Simulation summary

the gas-phase dissociative ionization e⁻ + C6H5I → C6H4I (SMILES Ic1[c]cccc1) + H⁺ + 2 e⁻ (parent molecule: iodobenzene) was studied in ωB97M-V//ωB97X-D3(BJ), where its E_th (thermochemical, 0 K) equals 18.30 eV.
gaseous Sb(OMe)3 (name: trimethoxoantimony) was studied in PBE0-D3(BJ)//ωB97X-D3(BJ) (remark: not checked against measurements), where its vertical ionisation energy (VIE) equals 9.45 eV, its first adiabatic ionization energy equals 8.96 eV, its adiabatic electron affinity EA_ad equals 0.29 eV and its vertical detachment energy (VDE) of the anion equals 2.00 eV.
Within r2SCAN+rVV10//rev-vdW-DF2, the reaction Mo(N(CH3)2)4* → Mo(N(CH3)2)3* + N(CH3)2* on Si-terminated tetragonal MoSi2(112) precovered with 15.7 Si per nm² (in-plane cell area 1.65 nm²) (remark: the same calculation in rev-vdW-DF2 missed its lab check on clean surfaces' barriers; the surface itself rearranges; an adsorbed state may be short-lived; the layer rearranges into a lower form than its reference; the barrier may be too high, as the path starts above the reactants' lowest state; the search may have missed a lower arrangement of the layer; the layer is metastable) is found to have an E_a,rev (from separately adsorbed products) of 2.07 eV.
Within optB88-vdW//rev-vdW-DF2, an adlayer of NO on Sc/Si-terminated ScSi(010) (axes c < a < b) (1.16 nm² cell) (remark: not checked against measurements; the surface itself rearranges; at best metastable in rev-vdW-DF2; the program warned about an electronic state) is found to have a mean adsorption energy per adsorbate at 6.9 per nm² (negative values mean binding) of -3.59 eV.
The reaction Zr(Me2amd)* + F* + H(Me2amd)(g) → Zr(Me2amd)2* + HF(g) (Me2amd = N,N'-dimethylacetamidinate) at the added Zr atom (originally bonded to 6 F) on β-ZrF4(100) with one added ZrF4 unit (1.54 nm² cell) was studied in HSE06-D3(BJ)//r2SCAN+rVV10 (remark: not checked against measurements), where its energy of reaction for ligand uptake equals 0.08 eV.
[WO(C6H6O7)(OH)2] in aqueous solution (distorted octahedral, singlet, ligand bound by 1 alcohol O and 2 carboxyl O, protonated at carboxyl O ×2; ligand, in any protonation state: citrate) was studied in ωB97M-V/SMD//B3LYP-D4 with no outer waters, where its IAO partial charge of W equals 2.13 e, its intrinsic atomic orbital charge on the citrate ligand equals -0.88 e, its average intrinsic atomic orbital (IAO) charge per OH ligand equals -0.32 e, its O(oxo) IAO charge equals -0.60 e and its charge of the most positive hydrogen atom in the intrinsic atomic orbital basis equals 0.442 e.
Within DD-PBE0, a-In-Ga-Zn-O (In:Ga:Zn = 10:1:1) containing an H_i defect (177-atom model no. 2) (remark: a learned potential made the glass; not checked against measurements) is found to have a depth of the (+1/-1) level below the conduction band edge with each charge state at its most stable site and only the hydride counted at -1 of -0.97 eV and an E_CBM − ε(+1/-1), each charge state in its own ground-state site of -0.97 eV.
Within r2SCAN-D4//ωB97X-D3(BJ), the gas-phase dissociative ionization e⁻ + HfEt(NMe2) → Hf(NMe2) + C2H5⁺ + 2 e⁻ (remark: not checked against measurements; the spin-orbit correction may lower a closed shell slightly too much) is found to have an E_th (thermochemical, 0 K) of 10.97 eV.
The etch step (*O)SiF3 + HF(g) → *OH + SiF4(g) (HF breaking the last Si-O back bond; once the site has reacted with 2 HF) on α-cristobalite SiO2(101) with a surface F concentration of 4.9 × 10¹⁴ atoms/cm² (simulation cell of 1.63 nm²) was studied in r2SCAN+rVV10, where its interatomic distance between the newly bonded O and H atoms in the product equals 0.97 angstrom.
NO adsorbed on Si-terminated ZrSi2(021) (axes c < a < b) was studied in optB88-vdW//rev-vdW-DF2 (remark: the same calculation in rev-vdW-DF2 missed its lab check on binding energies; the surface itself rearranges), where its harmonic Gibbs free energy of adsorption at 10 Pa and 200 °C equals -1.73 eV, its harmonic Gibbs free energy of adsorption at 10 Pa and 300 °C equals -1.47 eV and its harmonic Gibbs free energy of adsorption at 10 Pa and 400 °C equals -1.21 eV.
Within HSE06-D3(BJ)//r2SCAN+rVV10, the reaction C2H5O* → C2H4 + O* + H* at a full inhibitor layer of ethanol (bound by EtOH + OH* → C2H5O* + H2O; 4.5 per nm²) on hydroxylated ZrO2(-111) in the monoclinic phase, with 4.5 bridging OH/nm² (A = 1.33 nm² per cell) (remark: r2SCAN+rVV10 missed its lab check on layers' densities and losses) is found to have an activation energy barrier of 1.68 eV, an energy of reaction to the adsorbed products of 0.92 eV, a ΔE_rxn to the separated products of 1.36 eV and a desorption energy E_des of the gas-phase product of 0.43 eV.
Within RPBE, the Σ7 (111) twist grain boundary in fcc Rh (remark: the same calculation in r2SCAN missed its lab check) is found to have an interfacial energy of the grain boundary of 0.608 J/m^2.
An ordered monolayer of the phosphonic acid C11H25O4P (R-PO(OH)2 → RPO3H* + H*, R = 11-hydroxyundecyl, H* on a surface anion) on bare anatase TiO2(101) (3.45 molecules per nm², 2 per cell) was studied in rev-vdW-DF2 (remark: not checked against measurements), where its energy change per molecule on reaction of the gas with the uncoated surface (negative if energy is released) equals -3.06 eV and its areal reaction energy ΔE/A (uncoated surface and gas as reference, ΔE < 0 favorable) equals -10.5 eV/nm².
A Zn atom (bonded to 4 O; 2.64 Å from the defect) at an O vacancy holding two H (charge +2; as one H on metal and a hydroxyl; the missing O was bonded to 4 Zn; nearest metals Zn at 2.0 Å, Zn at 2.3 Å, Zn at 2.3 Å, Zn at 2.3 Å and Zn at 3.5 Å) in amorphous mixed oxide of indium, gallium and zinc in the atomic proportions 1:1:4 was studied in r²SCAN (remark: such values missed their lab check; a learned potential made the glass), where its C_Q (e²qQ/h) of ⁶⁷Zn equals 24.9 MHz and its quadrupolar asymmetry equals 0.23.
Within optB88-vdW//rev-vdW-DF2, BOH(a) → OH(a) + B(a) on the Mo(110) facet (remark: the same calculation in rev-vdW-DF2 missed its lab check) is found to have an E_TS − E_IS, with the adsorbed reactant as initial state of 1.39 eV.
a free-standing (110) film of 8 cation layers cut from polar orthorhombic (Pca21) HfO2 (polar axis c, with 1 H2O taken up on each face per 36 Å² cell) was studied in r2SCAN+rVV10 (remark: not checked against measurements; sensitive to the arrangement of H), where its absolute electrostatic potential energy difference between the vacuum regions on either side of the slab equals 0.00 eV and its ionisation energy minus that of the adsorbate-free film (taken from the bulk valence band edge, mean of both sides) equals 0.27 eV.
Within r²SCAN, an O atom (bonded to 4 In; 2.91 Å from the defect) at interstitial H (charge -1; as a hydroxyl; nearest metals Zn at 2.3 Å, In at 2.6 Å, In at 2.8 Å, Zn at 2.9 Å and In at 2.9 Å) in amorphous In-Ga-Zn oxide (In:Ga:Zn = 5:1:6) (remark: such values missed their lab check; a learned potential made the glass; it may ionize in a larger cell; metals trap two of the electrons, and in HSE06 such forms are almost never as stable as charge +1) is found to have a C_Q(¹⁷O) of -3.45 MHz and a quadrupolar asymmetry of 0.81.
Within r²SCAN, a suspended (111)-oriented film, 4.03 nm in thickness, of cubic Ag [Fm-3m] (17-atomic-layer-thick film) is found to have a separation of atomic planes 1 and 2 from the top after relaxation of 2.355 angstrom, a separation of atomic planes 2 and 3 from the top after relaxation of 2.350 angstrom and a separation of atomic planes 3 and 4 from the top after relaxation of 2.352 angstrom.
An O atom (bonded to 2 In and 1 Ga; 2.95 Å from the defect) at an O vacancy holding two H (charge +2; as one H on metal and a hydroxyl; the missing O was bonded to 3 In and 1 Zn; nearest metals Zn at 1.7 Å, In at 2.2 Å, In at 2.3 Å, In at 2.5 Å and Zn at 3.0 Å) in amorphous form of InGaZnO4 was studied in r²SCAN (remark: such values missed their lab check; a learned potential made the glass), where its C_Q(¹⁷O) equals 4.23 MHz and its quadrupolar asymmetry equals 0.45.
A surface Ru atom (bonded to H, 6 Al and 4 Ru, and to C and N of the adsorbate; 0.2 Å above the adsorbate-free surface's top heavy atom) beside reacted Ta(NMe2)5 (split into C8H24N4Ta (on Al and Ru), C2H5N (on Al and Ru) and H (on Ru)) on pristine RuAl(110) (adsorbed at a surface density of 1.00 × 10¹⁴ per cm²) was studied in r2SCAN on r2SCAN+rVV10 geometries (remark: other products may be lower), where its ground-state QTAIM charge of Ru equals -1.01 e and its q_Bader(Ru) with the core hole (hole charge included) equals -1.05 e.
Within r2SCAN + Landauer transport, the interface joining the (111) face of fcc copper to the (0001) face of hcp ruthenium (mean of 3 small samples, listed from the bottom up, matched at 13:12 surface cells, strained by up to 1.4%, each crystal's close-packed rows turned from the last one's by 16°, with about 50% of the atoms exchanged at random between the two interfacial planes) (remark: this method missed its lab check on sharp joins of pure metals; the mixing is imposed, and needn't be stable) is found to have a resistance–area product (RA) of 1.05 fΩ m².
Within HISS, near-interfacial O_i defect in an a-SiO2/a-InGaZnO4 stack (1.7 Å into the amorphous InGaZnO4 from interface 2, bonded to 1 O at charge +2, bonded to 1 Ga + 1 In + 1 Zn at charge -2) (remark: one site in one model; shallow levels aren't counted) is found to have an equilibrium charge state for E_F = E_VBM of a-InGaZnO4 of 2 e and a stable charge q with the Fermi energy at the amorphous InGaZnO4 conduction-band edge of -2 e.
Within r2SCAN-D4//PBE0-D3(BJ), the gas-phase reaction Ru(C6H6)(chd) → Ru(chd) + C6H6 (chd: 1,3-cyclohexadiene) (remark: not checked against measurements) is found to have a bond-breaking enthalpy at 298 K of 307.2 kJ mol⁻¹.
An O atom (bonded to 1 Al at 1.89 Å, 1 W at 2.01 Å and 1 Hf at 2.09 Å; bonded to the added Al; 2.0 Å into the monoclinic HfO2(010) from the electrode's outer plane) at Al on Hf's site (3.0 Å into the monoclinic HfO2(010) from the electrode's outer plane) in a stack of monoclinic HfO2(010) between W(110) electrodes with 5.6 more O per nm² was studied in r2SCAN ΔSCF (remark: atoms' shifts narrowly missed their lab check; one small model of the interface), where its ΔE_B(O 1s) relative to the same atom in the defect-free system equals -0.29 eV.
An O atom (neighbours Ga at 1.86 Å (which has 4 O), Ga at 1.97 Å (5 O), In at 2.11 Å (6 O); 2.4 Å from the defect) at an O vacancy (charge 0; the missing O was bonded to 2 Ga and 1 Zn; nearest metals Zn at 1.5 Å, Ga at 1.6 Å, Ga at 2.3 Å, Ga at 2.5 Å and Ga at 3.4 Å) in amorphous In-Ga-Zn oxide (In:Ga:Zn = 2:1:1) was studied in HSE06 on r2SCAN geometries (remark: such values missed their lab check; a learned potential made the glass), where its C_Q(¹⁷O) equals 5.09 MHz and its quadrupolar asymmetry equals 0.54.
Interstitial As in orthorhombic ordered Hf0.5Zr0.5O2 [Cmmm] was studied in HSE06, where its minimum As–O interatomic distance in charge state +5 equals 1.77 angstrom, its minimum As–O interatomic distance in charge state -1 equals 2.03 angstrom, its minimum As–Hf interatomic distance in charge state -3 equals 2.57 angstrom, its minimum As–Hf interatomic distance in charge state -4 equals 2.56 angstrom and its minimum As–Hf interatomic distance in charge state -5 equals 2.52 angstrom.
missing O atom near the interface of amorphous Al2O3 with amorphous InGa3Zn2O8 (0.3 Å deep in the a-InGa3Zn2O8 layer measured from interface 1, bonded to 1 Al, 1 Ga and 1 Zn) was studied in r²SCAN (remark: one site in one model; one charge is only metastable; the glass itself may hold the carrier; includes a wider rearrangement of the stack; not converged with the cell's size; a lower structure may be missing; the same calculation in HSE06 missed its lab check), where its (+2/+1) charge transition level above the VBM of amorphous InGa3Zn2O8 equals 2.19 eV and its (+2/0) charge transition level above the VBM of amorphous InGa3Zn2O8 equals 1.72 eV.
Within r²SCAN, hexagonal GaN [P6_3mc] (wurtzite, (11-20)[0001] shear, all other stress components relaxed) (remark: this method missed its lab check; in r2SCAN an instability sets in before the peak) is found to have a theoretical shear strength at the first true-stress peak of 28.8 GPa and a ratio of ideal shear strength to shear modulus of 0.298.
DMAC (AlMe2Cl) on bare AlN(10-10) (coverage 1.08 per nm², reacted: split into AlCH3Cl (on Al and N) and CH3 (on Al), 1 Al-C bond opened) was studied in ωB97M-V//r2SCAN+rVV10 (remark: not checked against measurements; counts from the monomer, though the vapour can be largely dimers; other products may be lower), where its E_ads for reactive adsorption from the gas phase (negative if exothermic) equals -3.88 eV.
neodymium-doped TiO2 anatase with interstitial hydrogen (1 Nd in place of Ti and 1 H_int in 8 formula units) (most stable configuration found, cell and ions fully relaxed, P1 symmetry, ideal anatase axes (a ≤ b), single-domain response at fixed strain, T = 0 K) was studied in GGA-PBEsol (remark: the same calculation in r2SCAN+rVV10 missed its lab check; the cell is polar, so this may be a frozen ferroelectric's response), where its average total (electronic + ionic) dielectric constant equals 42.2, its static κ along the a axis equals 36.6, its static dielectric tensor component ε_bb equals 63.3 and its static permittivity ε_c equals 26.6.
a 2-atom Pt cluster on Ir(111) (lowest flat-lying form) was studied in r2SCAN+rVV10, where its minimum Pt–Pt distance within the cluster equals 2.66 angstrom, its shortest distance to a surface Ir atom equals 2.54 angstrom, its net Bader charge of the cluster equals -0.29 e, its total Hirshfeld spin moment of the cluster equals 0.0 Bohr magnetons and its cluster/support interaction energy with the isolated cluster kept at its adsorbed geometry (positive for attraction) equals 7.83 eV.
the gas-phase reaction CdMe2 + HF → CdMeF + CH4 was studied in PBE0-D3(BJ) (remark: not checked against measurements), where its ΔrH(298 K) equals -81.2 kJ mol⁻¹ and its ΔrS(298 K, 1 bar) equals -6 J/(mol K).